Simulation summary

When Li4CuCl5 (space group Cmmm) is calculated with r2SCAN+rVV10, the D_calc is 2.73 g cm⁻³ and the cohesive energy E_c is 3.51 eV atom⁻¹. When Li2CdZnF6 (space group R3) is calculated with r²SCAN, the D_calc is 4.62 g cm⁻³, the E_hull (compound itself excluded from the hull) is 31 meV/atom and the cohesive energy E_c is 3.86 eV atom⁻¹. When PaO5I (space group P21, #4) is calculated with r²SCAN, the D_calc is 7.53 g cm⁻³, the E_hull (compound itself excluded from the hull) is 17 meV/atom and the cohesive energy E_c is 5.15 eV atom⁻¹. When NbNa3Cs4As4 (space group P-42m, #111) is calculated with r²SCAN, the D_calc is 4.08 g cm⁻³, the E_hull (compound itself excluded from the hull) is -45 meV/atom and the cohesive energy E_c is 2.66 eV atom⁻¹. We ran r²SCAN on Be2RhNi (space group Fm-3m, #225) and found that its D_calc is 7.75 g cm⁻³, its E_hull (compound itself excluded from the hull) is -18 meV/atom, its cohesive energy E_c is 5.03 eV atom⁻¹ and its DOS(E_F) is 0.27 per eV per atom. We ran GGA-PBEsol on TaHfB4 (space group Immm, #71) and found that its D_calc is 11.93 g cm⁻³ and its DOS(E_F) is 0.21 per eV per atom. We ran r²SCAN on NiGdGeH2 (space group P63/mmc, #194) and found that its D_calc is 8.15 g cm⁻³, its E_hull (compound itself excluded from the hull) is -21 meV/atom, its cohesive energy E_c is 4.09 eV atom⁻¹ and its DOS(E_F) is 0.27 per eV per atom. We ran r2SCAN+rVV10 on LuAsO4 (space group I41/amd, #141) and found that its D_calc is 6.97 g cm⁻³, its E_hull (compound itself excluded from the hull) is -227 meV/atom and its cohesive energy E_c is 5.81 eV atom⁻¹. Experimentally, Bi2PbS4 (galenabismuthite, Pnma) has a density of 7.04 g/cm³ (298 K, specific gravity). When Bi2PbS4 (space group R-3m, #166) is calculated with r²SCAN, the D_calc is 6.60 g cm⁻³, the E_hull (compound itself excluded from the hull) is 21 meV/atom and the cohesive energy E_c is 3.22 eV atom⁻¹. When Cd17La2 (space group R-3m, #166) is calculated with r²SCAN, the D_calc is 8.39 g cm⁻³, the E_hull (compound itself excluded from the hull) is 7 meV/atom, the cohesive energy E_c is 1.60 eV atom⁻¹ and the DOS(E_F) is 0.28 per eV per atom. Measurements on BiOF (zavaritskite, P4/nmm) find a density of 9.21 g/cm³ (calculated from X-ray cell). When BiOF (space group P213) is calculated with r²SCAN, the D_calc is 8.09 g cm⁻³, the E_hull (compound itself excluded from the hull) is 87 meV/atom and the cohesive energy E_c is 3.86 eV atom⁻¹. When Pd2CaLi2 (space group I4/mmm, #139) is calculated with GGA-PBEsol, the D_calc is 4.91 g cm⁻³ and the DOS(E_F) is 0.28 per eV per atom. We ran r²SCAN on NaY2PS2 (space group P-3m1) and found that its D_calc is 3.59 g cm⁻³, its E_hull (compound itself excluded from the hull) is 6 meV/atom and its cohesive energy E_c is 5.15 eV atom⁻¹. When CaPbTi2O6 (space group Amm2) is calculated with r²SCAN, the D_calc is 5.72 g cm⁻³ and the cohesive energy E_c is 6.11 eV atom⁻¹. When RaBrF (space group P4/nmm, #129) is calculated with r²SCAN, the D_calc is 6.51 g cm⁻³, the E_hull (compound itself excluded from the hull) is -68 meV/atom and the cohesive energy E_c is 4.59 eV atom⁻¹. When PbCdF6 (space group R-3) is calculated with r²SCAN, the D_calc is 5.76 g cm⁻³, the E_hull (compound itself excluded from the hull) is -21 meV/atom and the cohesive energy E_c is 3.35 eV atom⁻¹. Measurements on ThGeSe (P4/nmm) find a density of 8.75 g/cm³ (experimental density). We ran r²SCAN on ThGeSe (space group I4/mmm) and found that its D_calc is 8.76 g cm⁻³, its E_hull (compound itself excluded from the hull) is -103 meV/atom, its cohesive energy E_c is 5.57 eV atom⁻¹ and its DOS(E_F) is 0.16 per eV per atom. When ZnCd6Tm2 (space group P6/mmm, #191) is calculated with r²SCAN, the D_calc is 9.00 g cm⁻³, the E_hull (compound itself excluded from the hull) is 60 meV/atom and the DOS(E_F) is 0.32 per eV per atom. As measured, TaNaO3 (perovskite type, Pnma) has a density of 7.119 g/cm³ (X-ray cell volume). We ran r²SCAN on tetragonal perovskite TaNaO3 and found that its D_calc is 7.05 g cm⁻³, its E_hull (compound itself excluded from the hull) is 8 meV/atom and its cohesive energy E_c is 6.40 eV atom⁻¹. When Sn4Sb4Te3 (space group R-3m, #166) (no spin) is calculated with r2SCAN+rVV10, the D_calc is 6.77 g cm⁻³, the cohesive energy E_c is 3.06 eV atom⁻¹ and the DOS(E_F) is 0.488 per eV per atom. Experimentally, InF3 (R-3c) has a density of 4.39 g/cm³ (hexagonal, 298 K) and a cohesive energy of 4.31 eV per atom (heats of formation). When InF3 (space group R-3c, #167) is calculated with r²SCAN, the D_calc is 4.82 g cm⁻³, the E_hull (compound itself excluded from the hull) is -919 meV/atom and the cohesive energy E_c is 4.06 eV atom⁻¹. We ran r2SCAN+rVV10 on TaNa3S4 (space group I-42m, #121) and found that its D_calc is 2.85 g cm⁻³ and its cohesive energy E_c is 4.28 eV atom⁻¹. In the lab, Mo2ThO8 (β (orthorhombic, low-temperature), Pbca) shows a density of 5.01 g/cm³. When Mo2ThO8 (space group I4/m, #87) is calculated with r²SCAN, the D_calc is 4.36 g cm⁻³ and the cohesive energy E_c is 6.32 eV atom⁻¹. We ran r2SCAN+rVV10 on KPb2SbTe4 (space group P63/mmc) and found that its D_calc is 6.43 g cm⁻³, its E_hull (compound itself excluded from the hull) is 5 meV/atom and its cohesive energy E_c is 3.04 eV atom⁻¹. We ran r²SCAN on Al3Pd2Y (space group P6/mmm, #191) and found that its D_calc is 6.07 g cm⁻³, its E_hull (compound itself excluded from the hull) is -35 meV/atom, its cohesive energy E_c is 4.75 eV atom⁻¹ and its DOS(E_F) is 0.37 per eV per atom. We ran r²SCAN on NbSe (space group P-6m2, #187) and found that its D_calc is 8.00 g cm⁻³, its E_hull (compound itself excluded from the hull) is 230 meV/atom, its cohesive energy E_c is 5.16 eV atom⁻¹ and its DOS(E_F) is 0.68 per eV per atom. When Pb2Sc2Y2C (space group I4/mmm, #139) is calculated with r²SCAN, the D_calc is 7.01 g cm⁻³, the E_hull (compound itself excluded from the hull) is -98 meV/atom, the cohesive energy E_c is 5.10 eV atom⁻¹ and the DOS(E_F) is 0.05 per eV per atom. When Ta2Ru3RhB4 (space group P1) is calculated with GGA-PBE, the D_calc is 11.79 g cm⁻³, the E_hull (compound itself excluded from the hull) is 13 meV/atom, the cohesive energy E_c is 7.25 eV atom⁻¹ and the DOS(E_F) is 0.82 per eV per atom. We ran r2SCAN+rVV10 on PbTl3Cl5 (space group P212121, #19) and found that its D_calc is 6.43 g cm⁻³, its E_hull (compound itself excluded from the hull) is -1 meV/atom and its cohesive energy E_c is 3.16 eV atom⁻¹. When ZnGeAs2 (I-42d) is measured, the density is 5.32 g/cm³ (chalcopyrite). We ran r²SCAN on chalcopyrite ZnGeAs2 (space group I-42d, #122) and found that its D_calc is 5.30 g cm⁻³. We ran r2SCAN+D4 on Si4OCl4 (space group P2/m) and found that its D_calc is 1.99 g cm⁻³ and its E_hull (compound itself excluded from the hull) is 152 meV/atom. We ran r2SCAN+rVV10 on HgNaAs (space group Pbcm, #57) and found that its D_calc is 6.43 g cm⁻³, its E_hull (compound itself excluded from the hull) is 36 meV/atom and its cohesive energy E_c is 1.95 eV atom⁻¹.